the aqueous equilibrium [Au(C3H4N2)(OH)] + C3H3N2⁻ ⇌ [Au(C3H3N2)2]⁻ + H2O (ligand, in any protonation state: pyrazole) was studied in ωB97M-V/C-PCM//B3LYP-D4 with no outer waters (remark: the same calculation in ωB97M-V/SMD missed its lab check), where its common logarithm of the equilibrium binding constant at 25 °C equals 14.7. the solution-phase equilibrium C2H3O2⁻ + [Ge(H2O)4]²⁺ ⇌ [Ge(C2H4O2)(OH)(H2O)]⁺ + 2 H2O (solvent: water) (ligand, in any protonation state: acetate) was studied in r2SCAN-D4/SMD//B3LYP-D4 with 12 explicit outer waters (remark: the same calculation in ωB97M-V/SMD missed its lab check; the method's mean absolute error on like measurements is 2.9 log units; a species may have a lower form), where its common logarithm of the equilibrium binding constant at 25 °C equals 5.0. Within r2SCAN-D4/SMD//B3LYP-D4 with no outer waters, the aqueous complexation of [Zn(H2O)6]²⁺ by C6H6NO6³⁻ yielding [Zn(C6H6NO6)(H2O)2]⁻ plus 4 H2O (ligand, in any protonation state: nitrilotriacetate) (remark: the same calculation in ωB97M-V/SMD missed its lab check; the method's mean absolute error on like measurements is 10.1 log units) is found to have a common logarithm of the equilibrium binding constant at 25 °C of 28.8. the aqueous complexation reaction [GeF(H2O)2]⁺ + F⁻ = [GeF2(H2O)]⁰ + H2O was studied in ωB97M-V/C-PCM//B3LYP-D4 with no outer waters (remark: the same calculation in ωB97M-V/SMD missed its lab check), where its common logarithm of the equilibrium binding constant at 25 °C equals 27.8.